Crystal & Symmetry & Case & Functional & Calculated band gap [eV] \\
\hline
LaYAgCu(110) surface & P4mm, no. 99 & 7.5 Å film & HISS & 0.0 \\
NbCo₂Te₃ & P2₁/m, no. 11 & atomically thin sheet, 1 layer & DFT-HSE06 & 0.0 \\
ZrTa₂N(100) surface & P4/nmm, no. 129 & 9.9 Å film & DFT-HSE06 & 0.0 \\
Fe₄IrAl₅ & - & slab cut parallel to the (110) plane, about 8 Å thick, with Ga for the outermost Al & HSE12 & 0.0 \\
Pt₂Pd₃Cu & P4/mmm, no. 123 & - & HSEsol & 0.0 \\
SbSeCl & C2/m, no. 12 & atomically thin sheet, 2 layers & HISS & 1.9 \\
Mg₅Sb(100) surface & Cmmm, no. 65 & 11.1 Å film & BEEF-vdW & 0.0 \\
Cu₂CoBr₄(101) surface & I4̄2m, no. 121 & 14.8 Å film & DFT-r2SCAN & 1.1 \\
LaScCu4 & P6/mmm & - & TPSS & 0.0 \\
RuRh₄(101̄1) surface & R3̄m, no. 166 & 4.6 Å film & DFT-HSE06 & 0.0 \\
FePdP(100) surface & P4/nmm, no. 129 & 7.2 Å film & DFT-HSE06 & 0.0 \\
In₃GaAl₂As₆ & Cm, no. 8 & - & DFT-HSE06 & 1.2 \\